## reactant complex of the gas-phase reaction HfCp2Cl2 + Si(NH2)4 → Hf(NHSi(NH2)3)CpCl2 + CpH, singlet; second reactant: a molecular model of an amino group; surface modeled: silicon nitride
ωB97M-V//ωB97X-D3(BJ) results
remark: not checked against measurements
enthalpy change from the free reactants at 298 K: -32.0 kJ/mol

## the reactant complex of the gas-phase abstraction BCl3 + SiCl3 → BCl2 + SiCl4, doublet
r2SCAN-D4//ωB97X-D3(BJ) results
remark: not checked against measurements
enthalpy change from the free reactants at 298 K: -24.0 kJ/mol